First-principles data

Task: estimate the PET-MAD-S 1.6 (machine-learned potential) result for CuCdAlS$_{3}$ [Cm].
Answer: volume 20 Å³ per atom

Q: What does DFT (PBEsol) give for Cu2InAlSeS3 [P1]?
A: The lowest optical phonon at the zone centre (negative if imaginary) is 67.55 cm⁻¹.

Q: What does AK13 give for RbSbTe2 [R3m] (on the lattice of KSbTe2)?
A: The computed smallest direct gap is 1.682 eV.

Q: What does hybrid DFT (HSE06) give for TiFeNiAl [F-43m] (+1.5% biaxial strain in the (001) plane) (remark: doubtful)?
A: The magnetic moment is 0.2 μB per atom.

Q: What does hybrid DFT (HSE06) give for CuCdInS$_{3}$ [Cm] (remark: doubtful: it includes the strain energy of another functional's geometry)?
A: The formation energy is -0.6 eV per atom.

Task: estimate the PET-MAD-S 1.6 (machine-learned potential) result for WIn2PO8 [Cmmm].
Answer: shear modulus (Hill average) 104.0 GPa, Young's modulus (Hill average) 269.7 GPa, Poisson's ratio (Hill average) 0.296, longitudinal speed of sound in a polycrystal 7.029 km/s, transverse speed of sound in a polycrystal 3.781 km/s and elastic Debye temperature 567.1 K

Task: estimate the PET-OMat-S (machine-learned potential) result for BaLi4As2 [R-3m].
Answer: lowest optical phonon at the zone centre (negative if imaginary) 73.68 cm⁻¹

Task: estimate the PBEsol+SOC result for Hf2VW [Fm-3m].
Answer: density of states within about 0.2 eV of the Fermi level 1.284 states/eV per atom, largest spin moment on one atom 1.928 μB and largest orbital moment on one atom, in size 0.128 μB